Calculated properties

[r2SCAN] amorphous InGaZnO4, O atom (of those within 4 Å) whose 1s level changes most at an O vacancy holding one H (charge -1; with two electrons trapped on metals) (remark: such values missed their lab check; a learned potential made the glass; most sites may ionize in a larger cell; some sites aren't minima in HSE06; some sites include a lasting rearrangement of the glass; most sites are probably less stable than at charge +1): mean absolute ¹⁷O NQCC (C_Q) for the 9 sites with a first coordination shell of 2 In and 1 Ga = 4.37 MHz, size of the quadrupole coupling C_Q of ¹⁷O, mean over the 7 sites where it's bonded to 2 In, 1 Ga and 1 Zn = 2.88 MHz, mean absolute ¹⁷O NQCC (C_Q) for the 4 sites with a first coordination shell of 2 In and 2 Zn = 3.24 MHz, size of the quadrupole coupling C_Q of ¹⁷O, mean over the 7 sites where it's bonded to 1 In, 1 Ga and 1 Zn = 5.04 MHz, size of the quadrupole coupling C_Q of ¹⁷O, mean over the 5 sites where it's bonded to 1 In, 1 Ga and 2 Zn = 2.46 MHz, mean absolute ¹⁷O NQCC (C_Q) for the 6 sites with a first coordination shell of 1 In and 3 Zn = 3.04 MHz